First-principles data

low-density a-InGaZnO4 (ρ = 5.24 g/cm³), O atom (bonded to 3 In and 1 Ga; 3.12 Å from the defect) at an O vacancy (charge +2; the missing O was bonded to 1 In, 1 Ga and 1 Zn; nearest metals In at 2.5 Å, Zn at 2.7 Å, Ga at 2.8 Å, Zn at 3.0 Å and In at 3.1 Å); HSE06 on r2SCAN geometries (remark: such values missed their lab check; a learned potential made the glass); C_Q(¹⁷O) -4.42 MHz
amorphous In-Ga-Zn oxide (In:Ga:Zn = 2:1:2), O atom (bonded to 1 In and 2 Zn at 1.90 to 2.06 Å), defect-free, quenched sample 4; LAK on r2SCAN geometries (remark: such values missed their lab check; a learned potential made the glass); C_Q(¹⁷O) 3.61 MHz